First-principles data

Ni$_4$YZn$_8$ (No. 12) by HSEsol -> DOS within ~0.4 eV of E$_F$ 0.381 states/eV per atom
LaSe$_5$Y$_4$ (No. 166), neutral selenium interstitial (Se$_{\mathrm{i}}$), supercell of 30 atoms by DFT (LDA) -> DOS within ~0.4 eV of E$_F$ 0.440 states/eV per atom
Zr2PdPtGe2 (Pmc21) by optB88-vdW -> DOS within ~0.4 eV of E$_F$ 0.312 states/eV per atom
Ag$_3$Al$_4$Ca$_2$Mg (No. 21), lead-on-aluminum substitution (PbAl) (site 1 of 3), 1 out of 12 by DFT-r2SCAN -> DOS within ~0.4 eV of E$_F$ 0.459 states/eV per atom
AlB2-type yttrium diboride, gallium-on-boron substitution (GaB), 1 out of 16 by DFT-HSE06 -> DOS within ~0.4 eV of E$_F$ 0.247 states/eV per atom
Ca3Pt4Ga4 (I-42m) by SG4 -> DOS within ~0.4 eV of E$_F$ 0.336 states/eV per atom
Cu$_6$La$_2$P$_3$ (No. 157) by BEEF-vdW -> DOS within ~0.4 eV of E$_F$ 0.421 states/eV per atom
Bi$_4$Hf$_3$Ti (No. 59) by OFR2 -> DOS within ~0.4 eV of E$_F$ 0.798 states/eV per atom
Al$_3$Hf$_2$Ir (No. 194), neutral aluminum antisite on the iridium site (AlIr), supercell of 36 atoms by DFT (LDA) -> DOS within ~0.4 eV of E$_F$ 0.755 states/eV per atom
InIr$_2$Sc (No. 123) by DFT-r2SCAN -> DOS within ~0.4 eV of E$_F$ 0.212 states/eV per atom
Sc4IrPd3 (P4/mmm) by HISS -> DOS within ~0.4 eV of E$_F$ 0.412 states/eV per atom
Al$_8$Ge (No. 139) by DFT-HSE06 (remark: doubtful) -> DOS within ~0.4 eV of E$_F$ 0.332 states/eV per atom
AlCu$_2$Ti$_3$ (No. 123) by TM -> DOS within ~0.4 eV of E$_F$ 1.058 states/eV per atom
HfRhCoIn (I-4m2), Fe substituting for Co, 1 in 8 by DFT-PBEsol -> DOS within ~0.4 eV of E$_F$ 0.540 states/eV per atom, spin polarization near E$_F$ -2.91 %, total spin moment per cell 0.197 μ_B, maximum atom-resolved spin moment 1.165 μ_B
Ba$_2$In$_3$MgPd$_4$ (No. 21), strontium-on-barium substitution (SrBa), 1 out of 6 by DFT-r2SCAN -> DOS within ~0.4 eV of E$_F$ 0.500 states/eV per atom
Pb$_3$Se$_4$Zn (No. 221) by optB88-vdW -> DOS within ~0.4 eV of E$_F$ 0.239 states/eV per atom
Ba2FeWO6 (Fm-3m), Au substituting for Fe, 1 in 4 by DFT-PBEsol -> DOS within ~0.4 eV of E$_F$ 0.288 states/eV per atom, total spin moment per cell 12.52 μ_B, maximum atom-resolved spin moment 3.628 μ_B
Al$_8$Ir$_2$Ti (No. 71), lead-on-aluminum substitution (PbAl) (next to 7 Al, 3 Ir and 1 Ti), 6.25% Pb substitution by DFT-PBEsol (remark: doubtful: the average over energy may be far from the value at the Fermi level itself, and can even change the other way) -> DOS within ~0.4 eV of E$_F$ 0.264 states/eV per atom
Ba$_2$O$_9$Ta$_5$ (No. 123) by r2SCAN-L -> DOS within ~0.4 eV of E$_F$ 0.150 states/eV per atom
AlBa$_2$Ca$_4$Pb (No. 2) by DFT-HSE06 -> DOS within ~0.4 eV of E$_F$ 0.589 states/eV per atom
Nb$_3$Ru$_4$V (No. 123) by TM -> DOS within ~0.4 eV of E$_F$ 0.916 states/eV per atom
TaN (P-62m), Li substituting for Ta (6-fold site), 1 in 18 by DFT-PBEsol -> DOS within ~0.4 eV of E$_F$ 0.169 states/eV per atom
ScCuB (Cmcm) by DFT-PBEsol -> DOS within ~0.4 eV of E$_F$ 0.386 states/eV per atom
Al$_3$Hf$_2$Ni (No. 166), neutral hafnium vacancy (VHf), supercell of 24 atoms by DFT-r2SCAN -> DOS within ~0.4 eV of E$_F$ 0.650 states/eV per atom
Al5N4P (I-4m2), neutral N interstitial, 50-atom cell by GAM -> DOS within ~0.4 eV of E$_F$ 0.060 states/eV per atom
Ta$_2$W$_5$ (No. 12) by vdW-DF-cx -> DOS within ~0.4 eV of E$_F$ 0.432 states/eV per atom
Pd$_3$Pt (No. 187), copper-on-platinum substitution (CuPt), 1 out of 9 by DFT-HSE06 -> DOS within ~0.4 eV of E$_F$ 1.228 states/eV per atom
Al$_4$CaIrSi$_2$ (No. 123) by DFT (LDA) -> DOS within ~0.4 eV of E$_F$ 0.222 states/eV per atom
Ba$_3$FeO$_9$Ta$_2$ (No. 164), neutral oxygen vacancy (VO) (next to 2 Ta), supercell of 30 atoms by DFT-PBEsol -> DOS within ~0.4 eV of E$_F$ 0.253 states/eV per atom, spin polarization near E$_F$ -75.13 %, total spin moment per cell 7.027 μ_B, maximum atom-resolved spin moment 3.403 μ_B
CaCoIrSi$_2$ (No. 119) by DFT-PBEsol -> DOS within ~0.4 eV of E$_F$ 0.399 states/eV per atom
CaMg$_8$Rh$_4$ (No. 12), neutral rhodium vacancy (VRh), supercell of 26 atoms by HSEsol -> DOS within ~0.4 eV of E$_F$ 0.340 states/eV per atom
AuCu$_2$Y$_4$Zn (No. 166), cadmium-on-gold substitution (CdAu), 1 out of 4 by HSEsol -> DOS within ~0.4 eV of E$_F$ 0.565 states/eV per atom